First-principles data

CaIn2SnO6 (R3) / r2SCAN / strongest Raman line 443 cm-1 / strongest Raman line percent of area 19 / strongest Raman line efficiency 37 ×10⁻⁹ per cm per sr / total Raman efficiency 190 ×10⁻⁹ per cm per sr / mean electronic permittivity 4.06
Ba3MgGe2 (Ibam) / r2SCAN (remark: without LO-TO splitting) / top optical phonon 214 cm-1